Co at the (21-31) twin boundary in hcp Ru, substituting for Ru, 1.07 solute atoms per nm² / r2SCAN / minimum Co-Ru internuclear distance: 2.32 angstrom / Bader charge on the cobalt solute: 0.16 e / segregation-induced normal expansion of the grain boundary, relative to the undecorated boundary: -0.03 angstrom